Calculated properties

ωB97M-V//ωB97X-D3(BJ) predicts that gaseous VO(NH2) (name: amidooxovanadium) (remark: not checked against measurements) has an adiabatic ionization energy of 7.52 eV, a vertical electron affinity of 1.07 eV, an adiabatic electron affinity of 1.18 eV and an anion vertical detachment energy of 1.24 eV. r2SCAN gives a pair of nitrogen interstitials in Al (aluminum) (space group Fm-3m, no. 225) (supercell, N_sites = 108) (remark: not checked against measurements; the interaction reaches far, so further shells and periodic images may matter; only an order of magnitude, with no vibrational entropy) a log10 of the equilibrium pairing constant (the pairs' concentration over the product of the lone atoms', all per host atom, in dilute solution at 100 °C) of 5.4 and a log10 of the equilibrium pairing constant (the pairs' concentration over the product of the lone atoms', all per host atom, in dilute solution at 400 °C) of 3.2.